Calculated properties

With r²SCAN, we obtain for Mg6CdZnO8 (Cmmm) a m_e* of 0.35 m0. With r²SCAN, we obtain for LaYAl2O6 (P4/mmm) a m_e* of 0.51 m0. With vdW-DF2, we obtain for Ba2InNbO6 (P4/mmm) (+1% biaxial strain in the (001) plane) (remark: doubtful) a m_e* of 0.47 m0. With r²SCAN+D3(BJ), we obtain for lanthanum disilicate (P21/m) a m_e* of 0.86 m0.